DFT results

Compound	Case	Theory	Remark	E_mix (reference: Zr₂Sn₂S₅Se₃ and Zr₂Ti₂S₅Se₃ sheets of the same type) [meV per atom]
Zr2TiSnS5Se3	sheet	DFT-PBE	doubtful: it includes the strain energy of another functional's geometry	10.82